First-principles data

1. gaseous HfC10H27N3Si in the saturated vapor over solid Hf2(C6H15NSi)2(NMe2)4 (C6H15NSi has SMILES CC(C)(C)[Si](C)(C)[N-2]), molecular solid, P21/c, 2 f.u. per primitive cell: r2SCAN+rVV10//rev-vdW-DF2 (remark: the same calculation in rev-vdW-DF2 missed its lab check on differences between like compounds; melting and decomposition are ignored) molar fraction at a saturation vapour pressure of 1 Torr 5.1e-26
2. gaseous ZnC11H23NO in the saturated vapor over solid Zn2(C9H18NO)2(Et)2 (C9H18NO has SMILES CC1(C)CCCC(C)(C)N1[O-]), molecular crystal (P-1, 1 f.u. per primitive cell), disordered crystal modelled with a single ordered arrangement: rev-vdW-DF2 (remark: this method missed its lab check on differences between like compounds; melting and decomposition are ignored; this method overstates metal-organics' vapor pressures, on average over tenfold; this functional's sublimation energies depend on the pseudopotentials) molar fraction at a saturation vapour pressure of 1 Torr 0.62
3. gaseous Ga2(C6H12NO)2(Me)4 in the saturated vapor over solid Ga2(C6H12NO)2(Me)4 (C6H12NO has SMILES CC([O-])=NC(C)(C)C), molecular crystal, space group P-1, hypothetical packing copied from the Al analogue: r2SCAN+rVV10//rev-vdW-DF2 (remark: the same calculation in rev-vdW-DF2 missed its lab check on differences between like compounds; melting and decomposition are ignored; a free molecule has an imaginary mode) molar fraction at a saturation vapour pressure of 1 Torr 0.00027
4. gaseous Nb2(OiPr)8(OMe)2 in the saturated vapor over solid Nb2(OiPr)8(OMe)2, hypothetical P-1 molecular crystal with the packing of its Ta counterpart, primitive cell with Z = 1: rev-vdW-DF2 (remark: this method missed its lab check on differences between like compounds; melting and decomposition are ignored; this method overstates metal-organics' vapor pressures, on average over tenfold; a very soft mode may overstate the entropy and pressure; this functional's sublimation energies depend on the pseudopotentials) molar fraction at a saturation vapour pressure of 1 Torr 0.0018
5. gaseous Ga2(C7H17N2O)2(Me)4 in the saturated vapor over solid Ga2(C7H17N2O)2(Me)4 (C7H17N2O has SMILES CN(C)CC([O-])CN(C)C), molecular crystal, sp. gr. P-1, primitive cell with 1 formula unit, packing borrowed from the In analogue (hypothetical), fully ordered model of a disordered crystal: r2SCAN+rVV10//rev-vdW-DF2 (remark: the same calculation in rev-vdW-DF2 missed its lab check on differences between like compounds; melting and decomposition are ignored) molar fraction at a saturation vapour pressure of 1 Torr 0.0025
6. gaseous MgC17H33NO3 in the saturated vapor over solid Mg2(thd)2(dmamp)2, molecular crystal, space group P-1, 1 formula unit per primitive cell: PBE0-D4//rev-vdW-DF2 (remark: the same calculation in rev-vdW-DF2 missed its lab check on differences between like compounds; melting and decomposition are ignored; this method overstates metal-organics' vapor pressures, on average over tenfold; a very soft mode may overstate the entropy and pressure) molar fraction at a saturation vapour pressure of 1 Torr 3.3e-10
7. gaseous HfC20H40O5 in the saturated vapor over solid Hf2(thd)2(OiPr)6, molecular crystal (P-1, 1 f.u. per primitive cell), disordered crystal modelled with a single ordered arrangement: PBE0-D4//rev-vdW-DF2 (remark: the same calculation in rev-vdW-DF2 missed its lab check on differences between like compounds; melting and decomposition are ignored; this method overstates metal-organics' vapor pressures, on average over tenfold; a very soft mode may overstate the entropy and pressure) molar fraction at a saturation vapour pressure of 1 Torr 0.079
8. gaseous PbC9H25NOSi2 in the saturated vapor over solid Pb2(hmds)2(OiPr)2, 1 formula unit per primitive cell of the P-1 molecular crystal: PBE0-D4//rev-vdW-DF2 (remark: the same calculation in rev-vdW-DF2 missed its lab check on differences between like compounds; melting and decomposition are ignored; this method overstates metal-organics' vapor pressures, on average over tenfold) molar fraction at a saturation vapour pressure of 1 Torr 0.0023